Task: estimate the DD-r2SCAN result for the Zn-H pair (Zn(Al)–H(i)) in wurtzite AlN (space group P63mc, #186) (μ_tot(q = 0) = 0 μB, μ_tot(q = -1) = 1 μB, q = 0 in a metastable atomic configuration) (remark: one charge is never the lowest (negative U); such values missed their lab check).
Answer: relaxation energy (charge 0, from the geometry of charge -1) 4.42 eV

Q: What does DD-r2SCAN give for a vanadium-on-Si substitution paired with a vacancy on the C sublattice in 4H-CSi (C_h plus Si_h, net spin 1 μB at charge +2, 2 μB at charge +1, metastable at charge +2) (remark: such values missed their lab check)?
A: The relaxation energy (charge +2, from the geometry of charge +1) is 0.35 eV, the Huang Rhys factor (charge +2, from the geometry of charge +1) is 6.2, the effective phonon energy (charge +2, along the +2/+1 configuration coordinate) is 47 meV, the relaxation energy (charge +1, from the geometry of charge +2) is 0.36 eV, the Huang Rhys factor (charge +1, from the geometry of charge +2) is 6.4 and the effective phonon energy (charge +1, along the +2/+1 configuration coordinate) is 48 meV.

Task: estimate the HSE06 result for Si on La's site in hexagonal La2O3 (space group P-3m1) (net spin 1 μB at charge 0 and 0 μB at charge -1, in a metastable form at charge -1) (remark: one charge is never the lowest (negative U); depends on the cell's size; from an extrapolated curve; such values missed their lab check).
Answer: relaxation energy (charge -1, from the geometry of charge 0) 0.72 eV and Huang Rhys factor (charge -1, from the geometry of charge 0) 23

Task: estimate the HISS result for the Cd-vacancy pair (CdGa–VGa) in wurtzite GaN (space group P63mc, #186) (μ_tot(q = 0) = 2 μB, μ_tot(q = -1) = 3 μB, q = 0 in a metastable atomic configuration) (remark: the same atoms are lower as another defect; may be a broken-symmetry spin state; the spin is unsure; such values missed their lab check).
Answer: relaxation energy (charge 0, from the geometry of charge -1) 0.70 eV, Huang Rhys factor (charge 0, from the geometry of charge -1) 17, effective phonon energy (charge 0, along the 0/-1 configuration coordinate) 36 meV, relaxation energy (charge -1, from the geometry of charge 0) 0.65 eV, Huang Rhys factor (charge -1, from the geometry of charge 0) 15 and effective phonon energy (charge -1, along the 0/-1 configuration coordinate) 37 meV

Task: estimate the HISS result for the S-S pair (SSi–SSi) in diamond cubic Si (space group Fd-3m, #227) (M_tot = 0 μ_B at q = +2, M_tot = 1 μ_B at q = +1) (remark: such values missed their lab check).
Answer: relaxation energy (charge +2, from the geometry of charge +1) 0.02 eV, Huang Rhys factor (charge +2, from the geometry of charge +1) 0.78, effective phonon energy (charge +2, along the +2/+1 configuration coordinate) 26 meV, relaxation energy (charge +1, from the geometry of charge +2) 0.02 eV, Huang Rhys factor (charge +1, from the geometry of charge +2) 0.76 and effective phonon energy (charge +1, along the +2/+1 configuration coordinate) 26 meV

Q: What does HISS give for the Ga-H pair (Ga(Si)–H(i)) in zinc-blende Si0.5Ge0.5 (ordered-alloy cell, spin magnetization 1 μB with defect charge -1 and 0 μB with defect charge -2, defect charge -1 taken in a metastable atomic arrangement) (remark: one charge is never the lowest (negative U); the pair isn't bound at some charges; such values missed their lab check)?
A: The relaxation energy (charge -1, from the geometry of charge -2) is 0.14 eV, the Huang Rhys factor (charge -1, from the geometry of charge -2) is 9.2, the effective phonon energy (charge -1, along the -1/-2 configuration coordinate) is 15 meV, the relaxation energy (charge -2, from the geometry of charge -1) is 0.26 eV, the Huang Rhys factor (charge -2, from the geometry of charge -1) is 12 and the effective phonon energy (charge -2, along the -1/-2 configuration coordinate) is 23 meV.

Q: What does DD-r2SCAN give for an Y-on-Zr substitution (YZr) in monoclinic O2Zr (M_tot = 1 μ_B at q = 0, M_tot = 0 μ_B at q = -1) (remark: the same atoms are lower as another defect; from an extrapolated curve; such values missed their lab check)?
A: The relaxation energy (charge 0, from the geometry of charge -1) is 1.20 eV and the Huang Rhys factor (charge 0, from the geometry of charge -1) is 32.

Task: estimate the r2SCAN result for Al on Si's site next to As on Si's site in alpha-quartz SiO2 (space group P3221) (net spin 0 μB at charge 0 and 1 μB at charge -1) (remark: one charge is never the lowest (negative U); from an extrapolated curve; such values missed their lab check).
Answer: relaxation energy (charge -1, from the geometry of charge 0) 2.91 eV and Huang Rhys factor (charge -1, from the geometry of charge 0) 75